Q: What does transition-state theory on r2SCAN+rVV10 give for the reaction Ge-Se + NH3 → Ge-NH2 + H-Se of one molecule with one Ge-Se bond in amorphous GeSe2 (at one 2.35 Å bond picked as typical, with the attacked Ge bonded to 4 Se, and the leaving Se to 2 Ge at an angle of 107° to the bond) (remark: not checked against measurements; a learned potential made the glass; the highest of 2 saddles; no tunnelling or back reaction)?
A: The log10 of the prefactor in s⁻¹ (including the zero-point term, 25 °C) is 14.7, the log10 of the rate constant in s⁻¹ (once the molecule is beside the bond, 400 °C) is 3.5, the log10 of the rate per bond in s⁻¹ (in equilibrium with the gas at 1 bar, 400 °C) is -3.4, the log10 of the prefactor in s⁻¹ (including the zero-point term, 400 °C) is 13.3, the log10 of the rate constant in s⁻¹ (once the molecule is beside the bond, 900 °C) is 7.3 and the log10 of the rate per bond in s⁻¹ (in equilibrium with the gas at 1 bar, 900 °C) is 0.4.

Task: estimate the transition-state theory on r2SCAN+rVV10 result for the reaction S-S + HBr → S-Br + H-S of one molecule with one S-S bond in GeS2 in non-crystalline form (at one 2.06 Å bond picked as typical, with the attacked S bonded to 2 S, and the leaving S to 1 S and 1 Ge at an angle of 96° to the bond) (remark: not checked against measurements; a learned potential made the glass; no tunnelling or back reaction).
Answer: log10 of the prefactor in s⁻¹ (including the zero-point term, 25 °C) 11.7, log10 of the rate constant in s⁻¹ (once the molecule is beside the bond, 400 °C) 0.7, log10 of the rate per bond in s⁻¹ (in equilibrium with the gas at 1 bar, 400 °C) -5.8, log10 of the prefactor in s⁻¹ (including the zero-point term, 400 °C) 11.9, log10 of the rate constant in s⁻¹ (once the molecule is beside the bond, 900 °C) 5.5 and log10 of the rate per bond in s⁻¹ (in equilibrium with the gas at 1 bar, 900 °C) -0.9

Task: estimate the transition-state theory on r2SCAN+rVV10 result for the reaction Ga-O + NH3 → Ga-NH2 + H-O of one molecule with one Ga-O bond in amorphous InGaZnO4 (at one 1.84 Å bond picked as typical, with the attacked Ga bonded to 4 O, and the leaving O to 2 Ga and 1 Zn at angles of 115° and 122° to the bond) (remark: not checked against measurements; a learned potential made the glass; other bonds change too; includes the molecule's move from another atom, where it may react more easily; the attacked bond doesn't fully break; no tunnelling or back reaction).
Answer: log10 of the prefactor in s⁻¹ (including the zero-point term, 25 °C) 14.9, log10 of the prefactor in s⁻¹ (including the zero-point term, 400 °C) 13.9 and log10 of the prefactor in s⁻¹ (including the zero-point term, 900 °C) 13.6

Task: estimate the transition-state theory on r2SCAN+rVV10 result for the reaction Si-O + CH3OH → Si-OCH3 + H-O of one molecule with one Si-O bond in borophosphosilicate glass (BPSG) with 3 B and 2 P atoms per 14 Si atoms (Si28B6P4O75 cell) (at one 1.64 Å bond picked for a low product, with the attacked Si bonded to 4 O, and the leaving O to 1 P and 1 Si at an angle of 137° to the bond) (remark: not checked against measurements; the glass is a bond-switching model; no tunnelling or back reaction).
Answer: log10 of the prefactor in s⁻¹ (including the zero-point term, 25 °C) 12.0, log10 of the rate constant in s⁻¹ (once the molecule is beside the bond, 400 °C) 1.8, log10 of the rate per bond in s⁻¹ (in equilibrium with the gas at 1 bar, 400 °C) -1.6, log10 of the prefactor in s⁻¹ (including the zero-point term, 400 °C) 11.5, log10 of the rate constant in s⁻¹ (once the molecule is beside the bond, 900 °C) 5.7 and log10 of the rate per bond in s⁻¹ (in equilibrium with the gas at 1 bar, 900 °C) 0.8

Task: estimate the transition-state theory on r2SCAN+rVV10 result for the reaction Si-C + CH3OH → Si-OCH3 + H-C of one molecule with one Si-C bond in hydrogenated amorphous silicon-carbon alloy (a-SiC:H) with 42 at.% H (model composition Si40C44H60) (at one 1.86 Å bond picked as typical, with the attacked Si bonded to 1 H and 3 C, and the leaving C to 4 Si at angles of 95°, 104° and 109° to the bond) (remark: not checked against measurements; the glass is a bond-switching model; no tunnelling or back reaction).
Answer: log10 of the prefactor in s⁻¹ (including the zero-point term, 25 °C) 14.5, log10 of the rate constant in s⁻¹ (once the molecule is beside the bond, 400 °C) -4.0, log10 of the rate per bond in s⁻¹ (in equilibrium with the gas at 1 bar, 400 °C) -17.4, log10 of the prefactor in s⁻¹ (including the zero-point term, 400 °C) 13.5, log10 of the rate constant in s⁻¹ (once the molecule is beside the bond, 900 °C) 3.2 and log10 of the rate per bond in s⁻¹ (in equilibrium with the gas at 1 bar, 900 °C) -8.4

Q: What does transition-state theory on r2SCAN+rVV10 give for the reaction Si-O + H2 → Si-H + H-O of one molecule with one Si-O bond in SiO2 glass of ordinary density modelled by the bond-switching method (at one 1.64 Å bond picked for a low product, with the attacked Si bonded to 4 O, and the leaving O to 2 Si at an angle of 143° to the bond) (remark: not checked against measurements; the glass is a bond-switching model; no tunnelling or back reaction)?
A: The log10 of the prefactor in s⁻¹ (including the zero-point term, 25 °C) is 8.9, the log10 of the rate constant in s⁻¹ (once the molecule is beside the bond, 400 °C) is -7.5, the log10 of the rate per bond in s⁻¹ (in equilibrium with the gas at 1 bar, 400 °C) is -9.5, the log10 of the prefactor in s⁻¹ (including the zero-point term, 400 °C) is 8.9, the log10 of the rate constant in s⁻¹ (once the molecule is beside the bond, 900 °C) is -0.7 and the log10 of the rate per bond in s⁻¹ (in equilibrium with the gas at 1 bar, 900 °C) is -2.6.